Calculated properties

According to r2SCAN, Zn₅In₂S₈ [I-4m2] (remark: without LO-TO splitting) has a maximum zone-center phonon frequency (no LO-TO splitting) of 345 cm^-1.

At the PET-OMAD-S (machine-learned potential) level, Mg₂Y₂LuIn [P-3m1] (+0.75% biaxial strain in the (0001) plane) (remark: without LO-TO splitting) shows a maximum zone-center phonon frequency (no LO-TO splitting) of 231 cm^-1.

At the PBEsol level, YScIn6 [P4/mmm] (remark: without LO-TO splitting) shows a maximum zone-center phonon frequency (no LO-TO splitting) of 191 cm^-1.

According to r2SCAN, MgZn₂As₂ [P-3m1] (remark: without LO-TO splitting) has a maximum zone-center phonon frequency (no LO-TO splitting) of 240 cm^-1.

At the optB88-vdW level, NbTe [P-6m2] (remark: without LO-TO splitting) shows a maximum zone-center phonon frequency (no LO-TO splitting) of 214 cm^-1.

According to r2SCAN, Fe₃Rh₄Ge [P4/mmm] (at 8 GPa) (remark: without LO-TO splitting) has a maximum zone-center phonon frequency (no LO-TO splitting) of 290 cm^-1.

According to r2SCAN, Cs₂KRbAu₄Se₄ [Imm2] (remark: without LO-TO splitting) has a maximum zone-center phonon frequency (no LO-TO splitting) of 230 cm^-1.

At the PET-OMat-S (machine-learned potential) level, ZrV₂N₃ [P4/nmm] (remark: without LO-TO splitting) shows a maximum zone-center phonon frequency (no LO-TO splitting) of 626 cm^-1.

According to PET-OMat-S (machine-learned potential), V₃B₄ [Immm] (remark: without LO-TO splitting) has a maximum zone-center phonon frequency (no LO-TO splitting) of 884 cm^-1.

According to PET-OMat-S (machine-learned potential), Mn₄GaAl [Cmmm] (remark: without LO-TO splitting) has a maximum zone-center phonon frequency (no LO-TO splitting) of 367 cm^-1.

According to r2SCAN, Zn₃SnSeTe₃ [P4/mmm] (remark: without LO-TO splitting) has a maximum zone-center phonon frequency (no LO-TO splitting) of 174 cm^-1.

According to r2SCAN, Ca4ZnO5 [I4] (+5.4% shear strain between [001] and [110]) (remark: without LO-TO splitting) has a maximum zone-center phonon frequency (no LO-TO splitting) of 453 cm^-1.